According to r²SCAN, CaHPO4 [P1] has a dimensionless Fröhlich coupling strength for electrons of 2.79, a polaron binding energy E$_{pol}$ (electron) of 197 meV, an effective mass of the electron polaron of 0.95 m_0, a dimensionless Fröhlich hole–phonon coupling constant of 13.7 and an average LO phonon energy of 68 meV.
According to r2SCAN and r2SCAN+rVV10, Ag2HgI4 [P-42m] has an optical dielectric constant of 5.20, an ionic permittivity of 3.76, an optical refractive index of 2.28, a double refraction of 0.026, a sub-gap reflectivity R of 0.152 and an optical polarizability of 35.7 Å³ per formula unit.
According to HSE06 + spin-orbit coupling, holes in Cs2GeSe4 [C2/m] has a 900 K Seebeck coefficient when doped to 1e+18 carriers per cubic centimeter of 662 μV K⁻¹, a 900 K Seebeck coefficient when doped to 1e+19 carriers per cubic centimeter of 464 μV K⁻¹, a 900 K Seebeck coefficient when doped to 1e+20 carriers per cubic centimeter of 266 μV K⁻¹ and a 900 K Seebeck coefficient when doped to 1e+21 carriers per cubic centimeter of 74 μV K⁻¹.
According to r²SCAN, Ag2NiVS4 [P-42m] has a net spin moment of 0.0 μB per atom.